A surface Hf atom (bonded to 5 O and N, and to O of the adsorbate; 1.2 Å below the adsorbate-free surface's top heavy atom) beside the adsorbed product of the step N-H* + MoO2Cl2 → N-MoO2Cl* + HCl on aminated monoclinic HfO2(001) (bridging NH2: 3.8 nm⁻², bridging OH: 3.8 nm⁻²) (at a coverage of 0.95/nm²) was studied in r2SCAN ΔSCF on r2SCAN+rVV10 geometries (remark: its lab check passed, but had no case like this; the surface is metastable, as it has a lower form; the product may have lower forms; less sure for a transition metal in a compound), where its ΔE_B(Hf 4f7/2) relative to the substrate line equals -0.07 eV, its initial-state part of BE(Hf 4f7/2) − BE(substrate Hf 4f7/2) equals -0.17 eV and its final-state term of ΔE_B(Hf 4f7/2) relative to the substrate peak equals 0.10 eV.